DFT results

At the DFT (PBEsol) level, V_{Ni}^× in MoRu2Ni (P4/mmm) (32-atom supercell, elemental reference states) shows a formation energy of 3.07 eV. At the DFT (PBEsol) level, a neutral Ru-on-Y antisite in LaYRu4 (F-43m) (24-atom cell, from the pure elements) shows a formation energy of 3.46 eV. According to r2SCAN+D3(BJ), V_{Au}^× (site 2 of 2) in gold monoiodide (AuI) (C2/m) (I-rich environment, 32 atoms per supercell) (remark: doubtful: it relaxed to a cell whose proportions differ from the given one's by over 8%) has a formation energy of -0.29 eV. According to DFT (LDA), V_{O}^× (site 1 of 4) in MgCd3Zn2O6 (R3) (24-atom supercell, elemental reference states) (remark: doubtful: it includes the strain energy of another functional's geometry) has a formation energy of 2.85 eV. According to BEEF-vdW, V_{Sn}^× (site 3 of 3) in ordered Sn0.1875Ge0.8125 (Cm) (Sn-rich environment, 48 atoms per supercell) (remark: doubtful: it includes the strain energy of another functional's geometry) has a formation energy of 0.28 eV. At the BLYP level, V_{Ba}^× (site 1 of 3) in Ba3MgTaNbO9 (P3m1) (30-atom supercell, elemental reference states) (remark: doubtful: it includes the strain energy of another functional's geometry) shows a formation energy of 8.68 eV. At the DFT (r2SCAN) level, Pb_{Te}^× (next to 3 K, 1 Pb and 2 Zr) in K2PbZrTe4 (P2/m) (32-atom supercell, elemental reference states) shows a formation energy of 2.84 eV. At the DFT (r2SCAN) level, Ga_{Rh}^× (site 3 of 3) in Y6Rh5Ga (C2/m) (24-atom supercell, elemental reference states) shows a formation energy of 0.47 eV. According to SOGGA, H_{i}^× in La6IrP2Se3 (P-1) (36-atom supercell, elemental reference states) (remark: doubtful: it includes the strain energy of another functional's geometry) has a formation energy of -0.60 eV. At the DFT (PBEsol) level, Ga_{Sb}^× in Au7GaSn2Sb2 (I4/mmm) (24-atom supercell, elemental reference states) shows a formation energy of -0.04 eV. According to hybrid DFT (HSE06), V_{Au}^× in SrAuSbSe3 (P21/m) (24-atom supercell, elemental reference states) (remark: doubtful: it includes the strain energy of another functional's geometry) has a formation energy of 0.38 eV. At the SevenNet-0 (machine-learned potential) level, a neutral Sr vacancy (site 2 of 2) in Sr3CaF8 (I4/mmm) (48-atom cell, from the pure elements) shows a formation energy of 12.34 eV.